DFT results

Within r²SCAN, an O atom (bonded to 1 In and 2 Ga; 2.50 Å from the defect) at an O vacancy holding one H (charge -1; as H on metal; the missing O was bonded to 1 In, 2 Ga and 1 Zn; nearest metals Ga at 1.9 Å, Ga at 2.2 Å, In at 2.3 Å, Ga at 2.9 Å and Zn at 3.0 Å) in reduced-density amorphous InGaZnO$_{4}$ (ρ = 4.75 g cm⁻³) (remark: such values missed their lab check; a learned potential made the glass; metals trap two of the electrons, and in HSE06 such forms are almost never as stable as charge +1) is found to have a quadrupole coupling C_Q of ¹⁷O of 5.44 MHz and a field-gradient asymmetry η of 0.40.